| crystal | symmetry | case | method | remark | valence band maximum below the vacuum level [eV] |
|---|---|---|---|---|---|
| tetragonal ordered Mg0.2Cd0.8Se (100) | I-4, #82 | t_film = 19.1 Å | r²SCAN+D3(BJ) | - | 5.79 |
| orthorhombic SrCrMn2F8 (010) | Cmmm, #65 | t_film = 11.1 Å | r²SCAN | not the ground state | 3.84 |
| tetragonal LiAg3Cl4 (100) | I-42m, #121 | t_film = 8.7 Å | HISS+SOC | - | 8.56 |
| monoclinic LaSbO4 (001) | C2/c, #15 | t_film = 4.1 Å | r²SCAN+D4 | - | 5.65 |